Simulation summary

compound	system	functional	remark	log10 of the rate constant of the forward reaction in s⁻¹ (250 °C)
amorphous Al₂O₃ with 7.2×10¹⁴ OH/cm²	reaction C6H6O3P* + H* → PhPO3H2 at a full inhibitor layer of phenylphosphonic acid (bound by PhPO3H2 + OH* → PC6H6O3* + H2O; 3.6 per nm²), 1.11 nm² surface unit cell	transition-state theory on ωB97M-V//r2SCAN+rVV10	r2SCAN+rVV10 missed its lab check on layers' densities and losses; one patch of a glass that a learned potential made; the saddle may be that of another motion; the slab has a lower form; with estimated vibrations	-1.6